Relaxed structures from a DFT study of the aqueous cleavage of the Zr-O bond of Zr(OH)3-OZr(OH)3 (a cluster model of ZrO2) by F⁻; 4 further explicit waters

They can include metastable forms and fragments. Learned potentials proposed many of the starting structures.

The reactants' complex (1 F, 14 H, 11 O and 2 Zr atoms, charge -1, singlet), relaxed in B3LYP-D4 in a continuum of water:
28
pbc="F F F"
O 1.399 0.939 0.223
Zr -0.536 1.263 1.393
O -0.254 3.242 1.146
O 0.594 0.926 3.034
O -1.355 0.841 -0.599
Zr -0.84 -0.413 -2.326
O 0.87 0.728 -2.354
O -0.946 -1.957 -0.982
O -0.321 -1.541 -3.86
F 1.276 -1.739 2.933
O 2.896 -1.125 1.056
O -0.638 -1.001 1.447
O -2.381 1.451 2.187
O -2.532 0.263 -3.201
H 1.991 0.189 0.51
H 0.485 3.738 0.771
H 0.947 0.025 3.194
H 1.302 0.874 -0.77
H -0.639 -2.842 -1.225
H -0.016 -2.115 -4.57
H 1.594 0.462 -2.939
H 2.326 -1.408 1.835
H -0.712 -1.466 0.564
H 0.094 -1.422 1.997
H -2.221 1.27 -0.68
H -2.979 0.784 2.55
H -3.144 0.88 -2.775
H 3.74 -0.844 1.439

An intermediate (1 F, 14 H, 11 O and 2 Zr atoms, charge -1, singlet), relaxed in B3LYP-D4 in a continuum of water:
28
pbc="F F F"
O 1.248 2.113 -0.449
Zr -0.06 1.67 1.148
O -1.344 3.191 0.805
O 1.043 2.591 2.58
O -0.941 0.287 -0.311
Zr -0.267 -1.142 -1.837
O -1.459 -2.458 -0.829
O 0.404 -2.365 -3.315
O 0.909 0.711 -2.547
F -1.626 -0.406 -3.147
O -1.543 -2.111 1.951
O 1.452 -0.094 1.461
O -1.249 0.58 2.471
O 1.478 -1.429 -0.738
H 2.174 2.337 -0.284
H -2.22 3.31 1.197
H 1.796 2.229 3.067
H 1.094 1.325 -1.739
H 1.171 -2.952 -3.272
H 0.458 1.257 -3.208
H -1.573 -3.376 -1.114
H -1.509 -2.216 0.973
H 1.195 -0.698 2.174
H 1.503 -0.663 0.617
H -1.855 0.092 -0.053
H -1.198 0.755 3.421
H 2.358 -1.395 -1.139
H -1.438 -1.142 2.118

An intermediate (1 F, 14 H, 11 O and 2 Zr atoms, charge -1, singlet), relaxed in B3LYP-D4 in a continuum of water:
28
pbc="F F F"
O -1.998 -2.1 0.508
Zr -1.779 -0.475 -0.753
O -1.07 1.195 -2.211
O -3.506 0.517 -0.346
O -0.521 0.453 0.47
Zr 1.265 1.37 0.631
O 3.232 1.86 1.132
O 0.593 2.853 1.876
O 1.455 -0.134 2.404
F 2.164 -0.219 -0.454
O 0.087 -2.403 2.147
O -2.477 -1.343 -2.485
O 0.21 -1.515 -1.504
O 1.01 2.383 -1.167
H -2.398 -2.925 0.201
H -0.954 0.982 -3.149
H -3.594 1.155 0.375
H 0.938 -0.99 2.323
H 1.161 3.443 2.389
H 2.351 -0.375 2.684
H 3.996 1.287 0.987
H -0.714 -2.315 1.551
H 1.028 -1.061 -1.156
H -2.06 -1.584 -3.322
H -0.239 1.685 -1.906
H 0.323 -1.598 -2.462
H 1.752 2.579 -1.756
H -0.257 -2.726 2.993

An intermediate (1 F, 14 H, 11 O and 2 Zr atoms, charge -1, singlet), relaxed in B3LYP-D4 in a continuum of water:
28
pbc="F F F"
O -2.728 -1.919 1.484
Zr -1.8 -0.837 0.031
O -0.724 0.109 -1.821
O -2.55 1.041 0.471
O -0.072 -0.422 0.922
Zr 1.375 0.948 1.182
O 2.889 -0.44 0.945
O -0.559 -2.674 -0.677
O 2.469 2.719 1.374
F 1.373 0.85 3.222
O -0.498 2.348 1.459
O -3.112 -1.416 -1.446
O 2.092 -2.347 -0.773
O 1.251 1.41 -0.886
H -2.396 -1.98 2.391
H 1.496 2.27 -1.249
H -3.282 1.467 0.006
H 2.585 3.388 0.687
H -0.822 -3.12 -1.496
H 0.435 -2.55 -0.721
H 3.817 -0.179 0.865
H -0.429 3.256 1.128
H 2.416 -1.638 -0.146
H -3.019 -1.534 -2.399
H -1.27 0.631 -2.426
H 2.336 -2.03 -1.655
H 0.064 0.698 -1.532
H -1.336 1.952 1.06

The products' complex (1 F, 14 H, 11 O and 2 Zr atoms, charge -1, singlet), relaxed in B3LYP-D4 in a continuum of water:
28
pbc="F F F"
O -1.235 -1.331 0.893
Zr -2.165 -0.246 -0.966
O -3.393 -1.857 -1.238
O -0.559 -1.038 -1.873
O -0.734 1.455 -0.324
Zr 2.537 -0.155 0.191
O 1.343 -1.339 1.391
O 4.51 -0.416 0.393
O 1.856 1.349 -1.03
F 2.431 1.216 1.733
O -0.143 1.798 2.314
O -2.839 0.922 -2.497
O -3.313 0.628 0.496
O 2.173 -1.477 -1.335
H -0.241 -1.335 1.065
H -4.281 -1.908 -0.859
H 0.393 -1.198 -1.702
H -1.649 -1.096 1.737
H 5.073 -0.876 -0.246
H 1.949 1.242 -1.988
H 1.399 -1.183 2.346
H 0.823 1.649 2.199
H -2.514 0.84 -3.404
H -0.224 2.709 2.634
H 0.198 1.445 -0.677
H -3.026 1.017 1.332
H 2.259 -2.435 -1.232
H -0.628 1.619 0.648

The products' complex (1 F, 14 H, 11 O and 2 Zr atoms, charge -1, singlet), relaxed in B3LYP-D4 in a continuum of water:
28
pbc="F F F"
O -0.668 1.87 -0.541
Zr -1.27 1.613 1.472
O -0.935 3.594 1.768
O 0.842 0.816 1.601
O -3.285 1.723 1.301
Zr 1.496 -1.612 -1.591
O 0.497 -2.608 -3.078
O 2.702 -3.135 -1
O 0.185 -2.097 -0.006
F 2.916 -0.959 -2.905
O 2.174 -0.006 -0.38
O -1.632 -0.537 0.813
O -1.214 1.171 3.465
O -0.056 -0.022 -2.119
H -0.153 2.653 -0.781
H -0.81 4.236 1.056
H 1.101 0.277 2.362
H -0.309 0.75 -1.482
H 2.515 -3.776 -0.301
H 0.461 -2.689 0.707
H -0.095 -2.231 -3.742
H 2.676 0.714 -0.785
H -2.439 -0.751 0.324
H -0.889 -1.177 0.48
H -3.897 0.987 1.167
H -0.455 0.973 4.029
H -0.851 -0.266 -2.615
H 1.393 0.487 0.783

The reactants' complex (1 F, 14 H, 11 O and 2 Zr atoms, charge -1, singlet), relaxed in B3LYP-D4 in a continuum of water:
28
pbc="F F F"
O -1.652 0.454 2.744
Zr 0.255 0.23 1.993
O 0.395 -1.781 2.352
O 1.111 1.025 3.635
O -0.646 0.015 0.026
Zr -0.345 -1.372 -1.609
O 1.821 -0.578 -1.503
O -2.324 -1.723 -1.858
O 0.179 -2.749 -0.265
F -1.005 2.443 -1.004
O -0.518 0.669 -2.735
O 0.138 2.49 1.276
O 2.062 0.209 0.881
O 0.197 -2.193 -3.363
H -2.453 0.288 2.229
H -0.265 -2.226 2.902
H 1.433 1.902 3.877
H 2.927 0.37 1.28
H -2.996 -1.583 -1.175
H 0.273 -2.519 0.689
H 2.014 -0.222 -0.552
H -0.721 1.461 -2.138
H -0.305 2.596 0.378
H -0.331 3.082 1.884
H -0.962 0.887 -0.308
H 2.035 0.138 -2.119
H 0.842 -2.002 -4.056
H -1.16 0.691 -3.461
